Formula, Space group, Case, Method, Result
wurtzite AlN, P63mc, "Hg on Al's site, charge +1, spin 1, about Cs symmetry, nucleus: Al with 4 N at 1.87 to 1.92 Å, 1.92 Å from the atom with the most spin", hybrid DFT (HSE06), e²qQ/h of ²⁷Al 6.51 MHz; η_EFG 0.29; net spin within the atom's Voronoi cell 0.000 electrons; net s-electron spin within the atom's projector augmented-wave sphere -0.002 electrons; p contribution to the site's PAW-sphere spin magnetisation -0.003 electrons; atomic d spin population ρd (PAW sphere) 0.003 electrons
α-aluminum(III) oxide, R-3c, "Hf_Al-V_Al, charge 0, spin 1, about C1 symmetry, nucleus: Al with 6 O at 1.82 to 1.98 Å, 1.93 Å from the atom with the most spin, mean of 2 alike", r2SCAN on HSE06 geometries, e²qQ/h of ²⁷Al 3.17 MHz; net spin within the atom's Voronoi cell -0.006 electrons